formula & theory & remark & bond cleavage energy at 0 K [eV] \\
\hline
the gas-phase dissociation AlMe2(SiCl3) → AlMe(SiCl3) + CH3 & ωB97M-V//ωB97X-D3(BJ) & not checked against measurements & 3.55 \\